formula  space group  system  functional  remark  result
cubic boron monoarsenide  -  Ti on the B site (Ti_{B}), neutral, 1 unpaired electron, Ti relaxed off the site, like an interstitial beside a vacancy  PBEsol (partly with r2SCAN force constants) + T-matrix and Boltzmann transport  the same calculation in r2SCAN missed its lab check; leaves out scattering by the defect's spin or reorientation; rough, as it's largely extrapolated to long waves; rough, as its electronic state depends on the k-points; sensitive to a small gap between the defect's levels  kL (300 K, defect conc. 1e21 cm⁻³) 27.1 W/mK
amorphous 4:2:3 indium-gallium-zinc oxide  -  Zn atom (neighbours O at 1.98, 2.00 and 2.12 Å; H at 1.62 Å; nearest metal In at 3.02 Å; 1.62 Å from the defect) at an O vacancy holding one H (charge +1; as H on metal; the missing O was bonded to 3 In and 1 Zn; nearest metals In at 1.9 Å, Zn at 2.0 Å, In at 2.5 Å, In at 3.1 Å and Zn at 3.5 Å)  LAK ΔSCF on r2SCAN geometries  not checked against measurements; a learned potential made the glass; without the cell's charged background, about 0.2 eV higher per unit of positive charge  Zn 2p XPS binding energy shift vs. the mean over Zn atoms in the defect-free film 0.51 eV
a-HfO2/a-InGaZnO4 stack  -  Zn atom (bonded to 4 O at 1.96 to 2.04 Å; 1.9 Å from the defect's centre; 1.2 Å into the amorphous HfO2 from the interface) at an O vacancy with added 2 F (charge +2; 0.9 Å into the amorphous HfO2 from the interface) in a stack  r2SCAN ΔSCF on HSE06 geometries  atoms' shifts narrowly missed their lab check; one small model of the interface; includes a wider rearrangement of the stack; atoms move off their sites  EB(Zn 2p, with defect) − EB(Zn 2p, same atom without defect) 0.56 eV
α-aluminium oxide  R-3c  pair made of Cl on the O site and N on the O site (Cl_{O}–N_{O}), charge 0  r²SCAN  -  average Bader charge of 2 Al atoms 1.6 Å from the defect center 2.48 e; Bader effective charge of an individual O atom at a distance of 2.3 Å from the defect center -1.67 e; Bader effective charge of an individual Al atom at a distance of 2.3 Å from the defect center 2.49 e; average Bader charge of 2 O atoms 2.4 Å from the defect center -1.67 e; Bader effective charge of an individual Al atom at a distance of 2.5 Å from the defect center 2.49 e; average Bader charge of 2 O atoms 3.0 Å from the defect center -1.67 e
O vacancy near the nitrided SiO2/4H-SiC interface (polar faces)  -  4.6 Å into the amorphous SiO2 from interface 1, the Si face, (0001), of 4H-SiC against nitrided SiO2, at a site bonded to 2 Si, Fermi level at the VBM of 4H-SiC, against O2 molecules  HSE  one site in one model; not checked against measurements  formation energy (q = +2) 6.11 eV; formation energy (q = +1) 6.61 eV; formation energy (q = 0) 6.11 eV; formation energy (q = -1) 10.22 eV
gaseous InMe(NMe2)  -  name: (dimethylamido)(methyl)indium  ωB97M-V//ωB97X-D3(BJ)  not checked against measurements  vertical ionization energy 7.24 eV; first adiabatic ionization energy 6.10 eV; vertical electron affinity (VEA) 1.16 eV; EA (adiabatic) 1.62 eV; vertical photodetachment energy of the anion 1.88 eV
hexagonal carborundum  P63mc  one O atom replacing one C atom at the (0001)-plane stacking fault SF(4,1), 4H polytype, Zhdanov numbers counted towards the Si face, charge 0  r2SCAN (VASP)  -  relaxation volume at a bulk-like site far from the fault plane 2.8 Å^3
pristine RuAl (110) facet  -  C atom (bonded to F and 2 C, and to Ru of the surface; one of 2 alike) of intact adsorbed hexafluorobutadiene, coverage 1.00 per nm²  RPBE ΔSCF on r2SCAN+rVV10 geometries  not checked against measurements; at best metastable, as a reacted form is lower  core-level C 1s binding-energy shift (relative to C bonded to 2 C and F in gaseous C4F6, after adding the adsorbate-free surface's work function) -3.30 eV
sinoite (disilicon dinitride oxide)  -  pair made of an O monovacancy and a Si monovacancy (V_{O}–V_{Si}), charge 0, spin 1, about C1 symmetry, nucleus: Si with 1 O at 1.63 Å and 3 N at 1.69 to 1.74 Å, 1.69 Å from the atom with the most spin, the lower in isotropic coupling's size of 2 such  r2SCAN on HSE06 geometries  the ground state is unsure  net unpaired spin inside the atomic Voronoi polyhedron 0.005 electrons
amorphous 5:1:3 indium-gallium-zinc oxide  -  O atom (bonded to 3 In and 1 Zn; 3.93 Å from the defect) at an O vacancy holding two H (charge 0; as two H on metals; the missing O was bonded to 2 In and 1 Zn; nearest metals In at 2.1 Å, In at 2.1 Å, Zn at 2.2 Å, In at 3.2 Å and Zn at 3.2 Å)  r²SCAN  not checked against measurements; a learned potential made the glass; with the core hole its sign may differ  O 1s binding energy shift in the initial-state approximation, relative to the O mean in the pristine film -0.01 eV; initial-state contribution to the O 1s binding energy shift, referenced to the same atom with no defect present -0.15 eV
SiCl2F on (110)-oriented tetragonal MoSi2 with a mixed Mo/Si terminating layer  -  -  rev-vdW-DF2  this method missed its lab check  formation energy with HF(g), SiH4(g), HCl(g) and H2(g) as reference species -4.35 eV
reaction HMe-amd* → Me-amd* + H* on Al/Ir-terminated IrAl(110)  -  HMe-amd: N,N'-dimethylacetamidine, Me-amd: N,N'-dimethylacetamidinate  rev-vdW-DF2  this method missed its lab check  activation energy from the adsorbed reactant 0.44 eV; transition-state level on the energy profile, with the gas-phase reactant as zero -1.23 eV
alpha-gallia  -  Sb on the Ga site (Sb_{Ga}), neutral  r²SCAN  -  Sb off-centering distance d_off 0.18 Å
gaseous OsH3  -  name: osmium trihydride  ωB97X-D3(BJ)  -  Hirshfeld atomic charge of Os 0.19 e; q_Hirshfeld per H atom -0.06 e; Hirshfeld spin population ρ_spin(Os) 1.00; Hirshfeld spin on each H 0.00
InGaZnO4 (amorphous, bare surface)  -  surface Zn atom (bonded to 3 O, and to N of the adsorbate; 1.6 Å below the adsorbate-free surface's top heavy atom) beside reacted Ti(NMe2)4 (split into C6H18N3Ti (on O and Zn) and C2H6N (on Ga)), coverage 0.86 per nm²  r2SCAN ΔSCF on r2SCAN+rVV10 geometries  its lab check passed, but had no case like this; one small patch, and a learned potential made the glass; its calibration, in a metal, may not carry over; other products may be lower  Zn 2p3/2 BE (vs. E_vac of the adsorbate-free surface, one-point calibration to experiment) 1027.09 eV
Mo(NH3)Cl4 adsorbed on the Mo/N-terminated (001) surface of β-Mo2N  -  -  RPBE//rev-vdW-DF2  the same calculation in rev-vdW-DF2 missed its lab check  energy of formation from Mo(s), HCl(g), NH3(g) and H2(g) -5.17 eV
Sc-substituted Pbca Hf0.5Zr0.5O2 (antipolar orthorhombic), Sc/(all cations) = 6.25%, compensating O vacancy site fraction = 1.56%  -  clamped to the polar phase's (001) plane at +2% biaxial strain, in its own lowest orientation, one quasi-random Hf15Zr15Sc2O63 cell  r2SCAN+rVV10  -  effective coordination number (ECN) of Sc 6.3; d_mean(Sc), bond length 2.158 Å; effective coordination number (ECN) of Hf 6.8; d_mean(Hf), bond length 2.144 Å; effective coordination number (ECN) of Zr 6.7; d_mean(Zr), bond length 2.156 Å
gas-phase reaction SnH3(NiPr2) → SnH4 + iPrN=CMe2  -  -  CCSD(T)//PBE0-D3(BJ)  not checked against measurements  ΔH_298K for the reaction 53.3 kJ mol⁻¹
the reaction CF3C(O)O* → CF2C(O)O* + F* on Rh(211)  -  -  RPBE//rev-vdW-DF2  not checked against measurements  energy change of the surface reaction, each species adsorbed on its own 0.43 eV
HBr adsorbed on chlorinated rutile TiO2(110) with 2.6 terminal and 2.6 bridging Cl per nm²  -  coverage 0.87 per nm², intact  RPBE-D3//r2SCAN+rVV10  not checked against measurements; depends on the slab's thickness; at best metastable, as a reacted form is lower in r2SCAN+rVV10  binding energy to the surface (negative if bound) -0.43 eV
tetragonal zirconium(IV) silicate  I41/amd  pair made of an O monovacancy and a Si monovacancy (V_{O}–V_{Si}), charge -2, atom: Zr with 7 O at 1.97 to 2.31 Å, 2.4 Å from the defect  r²SCAN  -  ground-state Bader charge of Zr 2.68 e; Δq_Bader(Zr) relative to the pristine bulk -0.07 e
silicon (100) surface in the 2×1 reconstruction with one hydrogen atom at each end of every dimer  -  etch step (*Si)2(*SiH)SnH + HCl(g) → (*Si)2SnHCl + *SiH2 (HCl breaking the Sn-Si dimer bond; Sn in place of the reacting Si atom), 1.18 nm² cell  HSE06-D3(BJ)//r2SCAN+rVV10  r2SCAN+rVV10 missed its lab check on barriers  ΔE‡ relative to the adsorbed reactants 1.30 eV; ΔE‡ measured from the separated reactants 1.13 eV; Ea,rev 1.74 eV; ΔE‡_overall (maximum of Ej − Ei with state j after state i) 1.30 eV
monoclinic HfO2  P21/c  interstitial F, net spin 1 μB at charge 0 and 0 μB at charge -1, in a metastable form at charge -1  HSE  such barriers missed their lab check, and real ones can be far lower  classical electron-capture energy barrier from the crossing of the configuration-coordinate curves, initial charge 0 0.52 eV; activation barrier for capture of an electron at charge 0, Marcus model 0.77 eV
amorphous InGaO_x (In/Ga = 1/1)  -  O atom (bonded to 1 In and 2 Ga; 3.39 Å from the defect) at interstitial H (charge +1; as a hydroxyl; nearest metals Ga at 2.4 Å, In at 2.7 Å, In at 2.8 Å, Ga at 3.1 Å and Ga at 3.3 Å)  LAK on r2SCAN geometries  such values missed their lab check; a learned potential made the glass  ¹⁷O quadrupole coupling C_Q (eQV_zz/h) 6.11 MHz
bare TiN(100) versus amorphous SiO2 with 4.1 OH per nm²  -  initial uptake of bis(ethylbenzene)molybdenum after the inhibitor acetylacetone (enol) (100 Pa; a full layer wherever it stays), precursor at 10 Pa  transition-state theory on optB88-vdW//r2SCAN+rVV10 (no better than guessing on published processes)  r2SCAN+rVV10 missed its lab check on sticking probabilities; first steps on ideal surfaces, not a film's selectivity; one patch of a glass that a learned potential made; the limits are for a further step that takes 1 s or no time; the slab has a lower form; this approach missed its lab check on selectivity; uptake on SiO2 is rough; uptake on TiN(100) is rough  lower bound on log10 of the TiN(100):SiO2 uptake-rate ratio at 150 °C -46.8; lower bound on log10 of the TiN(100):SiO2 uptake-rate ratio at 250 °C -37.0; lower bound on log10 of the TiN(100):SiO2 uptake-rate ratio at 350 °C -31.0; upper-bound log10 uptake-rate ratio TiN(100)/SiO2 at 150 °C -43.7; upper-bound log10 uptake-rate ratio TiN(100)/SiO2 at 250 °C -32.7; upper-bound log10 uptake-rate ratio TiN(100)/SiO2 at 350 °C -25.2
decomposition of surface-bound CH2CH to surface-bound CH2C and hydrogen adatom on Co(0001)  -  -  harmonic transition-state theory on rev-vdW-DF2  this method missed its lab check on barriers  log10 of the forward rate constant in s⁻¹ at 200 °C 11.5; log10 of the forward rate constant in s⁻¹ at 300 °C 11.8; log10 of the forward rate constant in s⁻¹ at 400 °C 12.0; log10 of the reverse rate constant in s⁻¹ at 300 °C, per site at unit coverages 8.5
Ruddlesden-Popper Sr2TiO4 with Sr-site Pb substitution (x = 1/4 per formula unit)  -  stress-free, space group Cm, the ideal Ruddlesden-Popper cell's axes a ≤ b  r2SCAN+rVV10  not checked against measurements; the cell is polar, so this may be a frozen ferroelectric's response; includes local shifts around the defects  P_ionic from formal oxidation states 4.7 μC/cm2
clean W(100) surface  -  one impact of a neutral 8 eV He atom, incident along the normal, on a line that passes 1.18 Å from W at the top and 1.37 Å from W 1.5 Å below the top, slab at 0 K, at the moment of the greatest force on the projectile  RPBE on r2SCAN geometries  not checked against measurements; one trajectory, not a mean  potential energy U, with U = 0 for the slab at rest and the projectile infinitely far away 7.01 eV
I-exchanged Ge(111):H (one H per top Ge atom) with 0.8 H per nm² converted to I  -  1.25 nm² cell  r2SCAN+rVV10  this method missed its lab check on level shifts  ΔE_vac vs. the unmodified surface (referenced to the potential deep in the slab) 0.27 eV
trigonal silicon(IV) oxide  P3121  α-quartz structure, in biaxial tension in (11-20), equal strains in the plane, free along its normal  r²SCAN  -  stored elastic energy when biaxially strained by 6.5% 37.8 meV per atom; stored elastic energy when biaxially strained by 7% 45.2 meV per atom; stored elastic energy when biaxially strained by 8% 62.6 meV per atom; stored elastic energy when biaxially strained by 10% 108.1 meV per atom; stored elastic energy when biaxially strained by 12% 167.1 meV per atom; stored elastic energy when biaxially strained by 14% 239.5 meV per atom
one Mg atom on free-standing monolayer 1H-MoSe2 with a vacancy of one Mo and all its six Se neighbours  -  -  rev-vdW-DF2 on r2SCAN+rVV10 geometries  the same calculation in r2SCAN+rVV10 missed its lab check; the empty opening is metastable  E_ads at the most favorable site, referenced to the isolated atom, positive for binding 3.59 eV; lowest-energy-site energy with respect to an adatom on the pristine monolayer -3.25 eV
niobium–ruthenium neutral-atom pair in isolation  -  lowest electronic state found, positive if the Ru end is positive  scalar-relativistic r2SCAN  -  dipole moment μ at an interatomic distance of 0.7 Å -3.08 D; dipole moment μ at an interatomic distance of 0.8 Å -2.00 D; dipole moment μ at an interatomic distance of 0.9 Å -2.13 D; dipole moment μ at an interatomic distance of 1 Å -2.24 D; dipole moment μ at an interatomic distance of 1.1 Å -2.07 D; dipole moment μ at an interatomic distance of 1.2 Å -1.67 D